First-principles data

Formula	Space group	Case	Functional	Remark	Result	lab value
cubic Laves phase HfW2	-	-	r²SCAN	−1.36 eV on another face	NH3 adsorption energy using the regularized-restored SCAN (r²SCAN) functional -1.56 eV	-
Sc5Rh4Ag(001) surface	P4/mmm, no. 123	-	r²SCAN	-	E_surf 1.26 J/m2	-
CaBi2O4	C2/c, no. 15	-	HSE06	-	computed smallest valence-to-conduction band separation at the same k-point 3.72 eV; computed band gap with SOC 3.56 eV	-
Ti5MoN6	C2/m, no. 12	-	PBEsol	-	heat of formation -1.67 eV atom⁻¹	-
PbSi7	P-43m, no. 215	-	r2SCAN+rVV10	-	volume 22.0 A^3/atom	-
BiGeTe3	R-3, no. 148	-	QSGW	-	computed band-gap energy 0.74 eV	-
GaV3O9	C2/c, no. 15	-	a search for surface states (r2SCAN)	a learned potential puts a cut that couldn't be used 0.09 J/m² lower	computed in-gap extent of unoccupied surface states below the bulk CBM 0.10 eV; computed energy by which filled surface states extend into the bandgap 0.25 eV; computed energy range of the band gap covered by surface states 0.35 eV	-
Na4CuTeO6(010) surface	C2/c, no. 15	-	r²SCAN	-	E_surf 0.81 J/m2	-
Nb2Ni3Ga(0001) surface	P6_3/mmc, no. 194	-	r²SCAN	on (0001), S next to Ga and Nb, H to Nb and Ni	DFT-r2SCAN energy of side-by-side H2S dissociation products -2.10 eV	-
VSCl(100) surface	C2/m, no. 12	-	r2SCAN+D4	-	E_surf 0.11 J/m2	-
L12 TiZn3	Pm-3m, no. 221	ISPIN = 1	r²SCAN	-	ρ 6.95 g/cm3; atomization energy per atom 2.49 eV atom⁻¹; DOS(E_F) 0.745 per eV per atom	-
CuAu II	-	-	r²SCAN	-	ρ 14.87 g/cm3; energy above the convex hull of competing phases -4 meV/atom; atomization energy per atom 3.71 eV atom⁻¹; DOS(E_F) 0.26 per eV per atom	CuAu (tetra-auricupride, P4/mmm): density = 15.03 g/cm³